DFT results

tetragonal Fe-Ni-Ir compound Fe6NiIr [P4/mmm, No. 123] by r2SCAN meta-GGA → nearest-neighbour spacing d(Fe–Fe) 2.49 Å, minimum Fe–Ni interatomic distance 2.49 Å, minimum Fe–Ir interatomic distance 2.53 Å
tetragonal Sc-Ir-Ga compound Sc2IrGa2 [P4/mbm, No. 127] by r2SCAN meta-GGA → electric field gradient (EFG) Vzz at scandium nuclei -1.86 ×10²¹ V/m², EFG asymmetry parameter η at the Sc site 0.04, absolute value of eQV_zz/h at the scandium nucleus 9.88 MHz, position of the highest-frequency peak in the scandium NQR spectrum 2.12 MHz, electric field gradient (EFG) Vzz at gallium nuclei -2.90 ×10²¹ V/m², EFG asymmetry parameter η at the Ga site 0.72